DFT results

- Hf2SnSSe5 (Cm, #8): r2SCAN+D3(BJ) mean electron mass 0.43 m_e
- Pb4Hf3O10 (I4/mmm, #139): r²SCAN mean electron mass 0.41 m_e
- PbCdSe2 (P3m1, #156), at p = 8 GPa: TM mean electron mass 0.75 m_e
- SbAs3Se6 (P21/m, #11), uniaxial strain ε = -0.8% along [100]: r2SCAN+D3(BJ) mean electron mass 0.25 m_e
- C2H12N12O4 (C2/c, #15): r2SCAN+D4 mean electron mass 7.12 m_e
- C5RuSe5 (C2/c, #15): HSE06 mean electron mass 2.70 m_e
- C12H16Cl4N2O6Pt (P-1, #2): HSE06+D3(BJ) mean electron mass 2.54 m_e
- Ag3BrI2 (Imm2, #44): GGA-PBEsol mean electron mass 0.16 m_e